First-principles data

We ran DFT-r2SCAN on Ni₂₆Pt₅AuGe₂₉Si₂B (Pm) and found that its density is 9.21 g/cc, its cohesive energy is 4.66 eV per atom and its DOS(E_F) is 0.266 per eV per atom.

When CaTh₂Sb₃ (Immm) is calculated with DFT-r2SCAN, the atomic volume is 33 Å3/atom.

When the (10-11) surface of CaAl2SiN4 (P3121) is calculated with DFT-r2SCAN (remark: may be polar), the E_surf is 2.4 J/m².

We ran DD-r²SCANH with spin-orbit coupling on CdSc₂SeS₃ (R3̄m) and found that its bandgap difference (lowest direct − fundamental, DD-r2SCANH) is 0.00 eV.

When LiCdScS3 (R-3m) is calculated with r²SCAN+rVV10, the ΔE_f is -1.4 eV per atom.

When Zn₂SnGeP₄ (I4̄) is calculated with DFT-r2SCAN, the hydrogenic acceptor level depth E_A − E_V is 46.2 meV, the ionisation energy of a hydrogen-like donor is 22.6 meV, the effective Bohr radius of a hydrogenic donor is 25.2 Å and the static relative permittivity ε_r screening a point charge is 12.6.

We ran DFT-HSE06 on HgCdP₄ (F222) and found that its calculated E_g is 0.7 eV.

When W₃C₁₅As₂O₁₅ (P1̄) is calculated with r²SCAN+rVV10, the K_0 is 11 GPa.